## HfZrO4 [Pc], W on Hf's site, polar orthorhombic phase, Hf and Zr in alternate (001) planes, charge 0, spin 1, about C1 symmetry, nucleus: Zr with 7 O at 2.04 to 2.26 Å, 3.44 Å from the atom with the most spin
HSE06 results
remark: hardly checked against measurements for such a metal; the isotropic part lacks core polarization
axial hyperfine parameter b of ⁹¹Zr (defined by A∥ = a + 2b): -0.33 MHz